[r²SCAN+rVV10 with HSE06 band edges] α-GeTe (R3m), interstitial Ti (remark: a lower state may be missing; this method missed its lab check on levels): zero-phonon transition energy for hole capture by the q = +1 defect = 0.47 eV, lattice reorganization energy λ (h⁺ capture, initial q = +1) = 0.09 eV, emission linewidth at 300 K for hole capture by the +1 charge state = 0.16 eV
[r²SCAN with HSE06 band edges] ferroelectric orthorhombic ZrO2, Au in an interstitial position (Au_i) (remark: a lower state may be missing; the carriers may be the host's own; the guest may have taken a host atom's site): zero-phonon transition energy for hole capture by the q = -1 defect = 2.91 eV, lattice reorganization energy λ (h⁺ capture, initial q = -1) = 1.42 eV, emission linewidth at 300 K for hole capture by the -1 charge state = 0.69 eV